Simulation summary

Within RPBE, O diffusion along the Σ9 (114)[1-10] symmetric tilt grain boundary in bcc Mo (remark: the same calculation in r2SCAN missed its lab check; the saddle lies below the minimum in this method, so it's no true barrier) is found to have a change in diffusion activation energy from bulk to boundary (direction of lowest activation energy) of 0.90 eV and a Q_gb,min − Q_bulk + E_seg of -1.40 eV.